Simulation summary

At the hybrid DFT (HSE06) level, Ta on Si's site in diamond cubic Si in Fd-3m (charge 0, spin 1/2, about D2d symmetry, nucleus: Si with 3 Si at 2.35 Å and 1 Ta at 2.51 Å, 2.51 Å from the atom with the most spin, mean of 4 alike) (remark: the isotropic part lacks core polarization) shows a ²⁹Si Fermi contact term of 29.5 MHz and a b(²⁹Si) (A∥ = a + 2b) of 0.99 MHz.

At the DD-PBE0 on HSE06 geometries level, a V_{C}-B_{C} pair in 4H-SiC (4H polytype, charge 0, spin 1/2, on the quasi-cubic site of C and the quasi-cubic site of C, about C1 symmetry, nucleus: Si with 2 C at 1.87 Å and 1 B at 1.92 Å, 3.23 Å from the atom with the most spin) (remark: the isotropic part lacks core polarization) shows a ²⁹Si Fermi contact term of -87.7 MHz and a b(²⁹Si) (A∥ = a + 2b) of -10.1 MHz.